Simulation summary

[an independent-particle absorption spectrum (r2SCAN+rVV10, shifted to HSE06's gap)] double perovskite Cs2AgGaBr6 (Fm-3m), gap: HSE06, wavelength: 589, thickness: 500: theoretical blueshift of the optical absorption onset from the electronic band gap = 0.81 eV, real part of the complex refractive index at 589 nm = 2.29, birefringence value (Δn) at λ = 589 nm = 0.000
[an independent-particle absorption spectrum (r2SCAN, shifted to HSE06's gap)] Cu6TaVS8 (F-43m), gap: HSE06, wavelength: 589, thickness: 500: theoretical blueshift of the optical absorption onset from the electronic band gap = 0.29 eV, spread of the absorption onset energy E_onset between polarisations = 0.00 eV, absorption coefficient at 589 nm = 0.00 per μm, theoretical maximum solar cell efficiency for a film 500 nm thick = 10.7 %, real part of the complex refractive index at 589 nm = 2.82, birefringence value (Δn) at λ = 589 nm = 0.000
[an independent-particle absorption spectrum (r2SCAN, shifted to HSE06's gap)] Li3AuS2 (P42/mcm), gap: HSE06, wavelength: 1550, thickness: 500: theoretical blueshift of the optical absorption onset from the electronic band gap = 0.61 eV, spread of the absorption onset energy E_onset between polarisations = 0.28 eV, absorption coefficient at 1550 nm = 0.00 per μm, theoretical maximum solar cell efficiency for a film 500 nm thick = 1.6 %, real part of the complex refractive index at 1550 nm = 2.26, birefringence value (Δn) at λ = 1550 nm = 0.002
[an independent-particle absorption spectrum (r2SCAN+U, shifted to HSE06's gap)] LiCoFeO3 (C2/m), gap: HSE06, wavelength: 589, thickness: 500: theoretical blueshift of the optical absorption onset from the electronic band gap = 0.61 eV, spread of the absorption onset energy E_onset between polarisations = 0.10 eV, absorption coefficient at 589 nm = 0.00 per μm, theoretical maximum solar cell efficiency for a film 500 nm thick = 2.6 %, real part of the complex refractive index at 589 nm = 2.31, birefringence value (Δn) at λ = 589 nm = 0.104